Calculated properties

We ran HSE06 hybrid DFT on NiTa7 (I4/mmm) and found that its calculated band gap is 0.00 eV.
We ran HSE06 hybrid DFT on KCuH3 (P63/mmc) (remark: doubtful: the run may have ended in a false, metastable or unconverged electronic or spin state) and found that its calculated band gap is 0.00 eV.